First-principles data

crystal; space group; system; method; electron work function [eV]
(111) cubic Ti6In2N surface; Fm-3m; film thickness 19.1 Å; r2SCAN meta-GGA; 4.53
(110) cubic ScZrRuFe surface; F-43m; film thickness 4.5 Å; HSE06 hybrid DFT; 3.71